DFT results

When a slab cut parallel to the (110) plane of Al2SbBi (about 9 Å thick, with As for the outermost Bi) is calculated with HSE06, the IP is 5.18 eV.
We ran r2SCAN+D3(BJ)-ATM on SrMg2O3 (100) (Immm) (5.0 Å film) and found that its IP is 4.25 eV.
We ran TASK on Tl2TiO3 (100) (Pnma) (18.9 Å film) and found that its IP is 5.02 eV.
When the (100) surface of GaAl4Sb5 (I-4m2) (4.4 Å film) is calculated with TASK, the IP is 5.33 eV.